Computed values

Formula, Space group, Case, Theory, Remark, Result
Fr₂NaTlCl₆, "Fm3̄m, No. 225", -, HSE06 hybrid DFT, -, lattice constant a 10.84 Å
TaPt12In3, P4/mmm, "Zn substituting for In (site 1 of 2), 1 in 6", BEEF-vdW, doubtful: it includes the strain energy of another functional's geometry, substitution energy 0.27 eV
HfPo, "P6₃/mmc, No. 194", "(112̄0) face, 3.7 Å slab", PET-MAD-S 1.6 (machine-learned potential), -, surface energy 0.57 J/m2
Ti₃Rh₂In₃, "P6̄2m, No. 189", -, HSE12s, -, density of states within about 0.4 eV of the Fermi level 0.361 states/eV per atom
MoSi2-type Au₂Al, -, "magnesium substituting for aluminum, 1 in every 9 substituted", MACE-MPA-0 (machine-learned potential), -, substitution energy -0.57 eV
PdSe2, Pa-3, "(001) surface, 12.5 Å film", r2SCAN meta-GGA, doubtful, density of states within about 0.2 eV of the Fermi level 0.456 states/eV per atom
Sr4Sn2Sb3P, Cm, -, HSE06 hybrid DFT, -, volume 33.3 Å³/atom
Ge, "P4₃2₁2, No. 96", "niobium at a substitutional site (site 2 of 2), 1 in every 24 substituted", PET-OMat-S (machine-learned potential), -, substitution energy 1.62 eV
CsCl-type LaAg, -, "(110) face, 15.9 Å slab", DFT (PBEsol), -, work function 2.85 eV
AuCr4GaS8, F-43m, "neutral S vacancy (next to 1 Au and 3 Cr), 28-atom cell, from the pure elements", r2SCAN+rVV10, not the ground state, defect formation energy 3.36 eV
Y₂Ni₄GeSb₃, "P4̄m2, No. 115", "arsenic substituting for antimony (4-fold site), 1 in every 12 substituted", r2SCAN meta-GGA, -, density of states within about 0.4 eV of the Fermi level 0.457 states/eV per atom
PtNi₂B, "Cmcm, No. 63", "(001) face, 10.5 Å slab", HSE06 hybrid DFT, doubtful: it includes the strain energy of another functional's geometry, surface energy 1.88 J/m2
Ca₂MnBiO₆, "C2/m, No. 12", "(010) face, 5.6 Å slab", r2SCAN+rVV10, not the ground state, net moment 0.20 μB/atom
Hf2Zr2NbN5, Imm2, "(010) surface, 9.0 Å film", v2-sregTM, -, theoretical band gap 0.00 eV
BaMn₂Al₉, "P6/mmm, No. 191", -, r2SCAN meta-GGA, doubtful, shear modulus (Hill average) 53.79 GPa; Young's modulus (Hill average) 128.9 GPa; elastic constant C11 141.0 GPa; elastic constant C12 51.98 GPa; elastic constant C13 31.19 GPa; elastic constant C33 131.9 GPa
Ba₂IrCuO₆, "Fm3̄m, No. 225", "silver substituting for copper, 1 in every 4 substituted", HSE06 hybrid DFT, doubtful, net spin moment of the cell 10 μB; largest spin moment on one atom 1.654 μB